With DFT (LDA), we obtain for a neutral Se-on-Ag antisite in SrYAgSe3 (space group C2/m) (36-atom cell, from the pure elements) (remark: doubtful: it includes the strain energy of another functional's geometry) a defect formation energy of 0.83 eV.